Computed values

Task: estimate the r²SCAN+rVV10 on rev-vdW-DF2 geometries result for an ordered monolayer of the carboxylic acid C13H26O2 (R-COOH → RCOO* + H*, R = dodecyl, H* on a surface anion) on bare (0001)-oriented α-Al₂O₃ substrate (coverage 3.41 molecules nm⁻², 2 per surface cell) (remark: this kind of calculation missed its lab check; such changes were mostly too negative).
Answer: vacuum level shift ΔE_vac on coating, excluding band bending -0.79 eV

Q: What does rev-vdW-DF2 give for an ordered monolayer of the thiol C11H24S (R-SH → RS* + ½ H2, R = undecyl) on unmodified ruthenium (0001) (coverage 4.54 molecules nm⁻², 2 per surface cell) (remark: this kind of calculation missed its lab check; such changes were mostly too negative)?
A: The work function difference (coated minus uncoated) is -2.32 eV.

Task: estimate the r²SCAN+rVV10 on rev-vdW-DF2 geometries result for an ordered monolayer of the amine C8H19N (R-NH2 → RNH2*, R = octyl) on unmodified copper (100) (coverage 4.51 molecules nm⁻², 2 per surface cell) (remark: this kind of calculation missed its lab check; such changes were mostly too negative; not every molecule is bonded to the surface).
Answer: work function difference (coated minus uncoated) -1.71 eV

Task: estimate the rev-vdW-DF2 result for an ordered monolayer of the aminosilane C16H34F3NSi (O-H* + R-SiMe2(NMe2) → O-SiMe2R* + HNMe2, R = 12,12,12-trifluorododecyl) on OH-terminated α-quartz SiO₂(0001) with 9.7 geminal OH groups per nm² (coverage 2.44 molecules nm⁻², 2 per surface cell) (remark: this kind of calculation missed its lab check; such changes were mostly too negative).
Answer: vacuum level shift ΔE_vac on coating, excluding band bending 0.02 eV

Q: What does optB88-vdW on rev-vdW-DF2 geometries give for an ordered monolayer of the phosphonic acid C8H19O3P (R-PO(OH)2 → RPO3H* + ½ H2, R = octyl) on bare Ta(110) (5.21 molecules per nm², 2 per cell) (remark: this kind of calculation missed its lab check; such changes were mostly too negative; noisy by about 0.05 eV)?
A: The work function difference (coated minus uncoated) is -2.59 eV.

Task: estimate the rev-vdW-DF2 result for an ordered monolayer of the phosphonic acid C12H11O3P (R-PO(OH)2 → RPO3H* + H*, R = biphenyl-4-yl, H* on a surface anion) on anatase-type TiO₂ with a clean exposed (101) plane (coverage 2.58 molecules nm⁻², 1 per surface cell) (remark: this kind of calculation missed its lab check; such changes were mostly too negative).
Answer: vacuum level shift ΔE_vac on coating, excluding band bending -1.81 eV

Q: What does r²SCAN+rVV10 on rev-vdW-DF2 geometries give for an ordered monolayer of the thiol C2H6S (R-SH → RS* + H*, R = ethyl, H* on a surface anion) on bare (1̄11) surface of the monoclinic polymorph of HfO₂ (coverage 4.58 molecules nm⁻², 2 per surface cell) (remark: this kind of calculation missed its lab check; such changes were mostly too negative; protons moved, so the layer isn't quite the equation's product)?
A: The vacuum level shift ΔE_vac on coating, excluding band bending is -0.93 eV.

Task: estimate the BEEF-vdW on rev-vdW-DF2 geometries result for an ordered monolayer of the thiol C11H24S (R-SH → RS* + H*, R = undecyl, H* on a surface anion) on bare (001) surface of the monoclinic polymorph of WO₃ (coverage 1.84 molecules nm⁻², 1 per surface cell) (remark: this kind of calculation missed its lab check; such changes were mostly too negative; protons moved, so the layer isn't quite the equation's product).
Answer: vacuum level shift ΔE_vac on coating, excluding band bending -1.15 eV

Task: estimate the BEEF-vdW on rev-vdW-DF2 geometries result for an ordered monolayer of the carboxylic acid C5H10O2 (R-COOH → RCOO* + ½ H2, R = butyl) on unmodified cobalt (0001) (coverage 5.44 molecules nm⁻², 2 per surface cell) (remark: this kind of calculation missed its lab check; such changes were mostly too negative).
Answer: work function difference (coated minus uncoated) -1.38 eV

Task: estimate the optB88-vdW on rev-vdW-DF2 geometries result for an ordered monolayer of the amine C4H11N (R-NH2 → RNH2*, R = butyl) on bare Cu2O(111) (3.23 molecules per nm², 1 per cell) (remark: this kind of calculation missed its lab check; such changes were mostly too negative; a non-stoichiometric surface may be more stable; includes a rearrangement of the surface).
Answer: vacuum level shift ΔE_vac on coating, excluding band bending -2.48 eV

Q: What does optB88-vdW on rev-vdW-DF2 geometries give for an ordered monolayer of the alkyne C12H5F17 (R-C≡CH → RCC* + ½ H2, R = 1H,1H,2H,2H-perfluorodecyl) on unmodified tungsten (110) (coverage 2.36 molecules nm⁻², 1 per surface cell) (remark: this kind of calculation missed its lab check; such changes were mostly too negative; noisy by about 0.05 eV)?
A: The work function difference (coated minus uncoated) is -0.03 eV.

Task: estimate the r²SCAN+rVV10 on rev-vdW-DF2 geometries result for an ordered monolayer of the thiol C12H26S (R-SH → RS* + ½ H2, R = dodecyl) on unmodified silver (111) (coverage 3.97 molecules nm⁻², 2 per surface cell) (remark: this kind of calculation missed its lab check; without the metal adatoms that real thiolates bind; such changes were mostly too negative).
Answer: work function difference (coated minus uncoated) -0.69 eV